When Th₃Ni₃Bi₄ (I4̄3d) is calculated with HSEsol, the theoretical least direct gap is 1.22 eV, the theoretical band gap with spin-orbit coupling is 0.79 eV and the density is 12.57 g/cm³.
When NdCrS₃ (Pnma) is calculated with DFT (r2SCAN), the volume is 19.2 Å³ per atom.